Simulation summary

SnGe2Si (space group R-3m) was studied in r²SCAN, where its enthalpy of formation equals 0.08 eV atom⁻¹. Within r2SCAN+U, RhV2O5 (space group C2/c) is found to have an enthalpy of formation of -2.04 eV atom⁻¹. BaY3InSi2 (space group Pmmn) was studied in r²SCAN, where its enthalpy of formation equals -0.70 eV atom⁻¹. Co4Ni8Zn3Ga (space group Pm-3m) was studied in r²SCAN, where its enthalpy of formation equals -0.08 eV atom⁻¹. FeScGeSe5 (space group P2_1/m) was studied in r2SCAN+rVV10, where its enthalpy of formation equals -0.80 eV atom⁻¹. FeNbO2F4 (space group Pc) was studied in r2SCAN+U+rVV10, where its enthalpy of formation equals -2.87 eV atom⁻¹. CoWO3(CO3) (space group P21/c) was studied in r2SCAN+U, where its enthalpy of formation equals -1.78 eV atom⁻¹. AgFeSeO4 (space group Imma) was studied in r2SCAN+U+rVV10, where its enthalpy of formation equals -0.84 eV atom⁻¹.